crystal & symmetry & system & method & density of states within about 0.4 eV of the Fermi level [states/eV per atom] \\
\hline
Sc$_4$Rh$_2$AuCu & R$\bar{3}$m, #166 & Ni substitutional on Cu (Ni$_\text{Cu}$), substitution level 1/4 & r2SCAN & 0.576 \\
Mo$_{12}$PtSi$_3$ & Pmmm, #47 & neutral vacancy on the Mo sublattice (V$_\text{Mo}$) (site 4 of 5), 32-atom supercell & HSE06 & 0.493 \\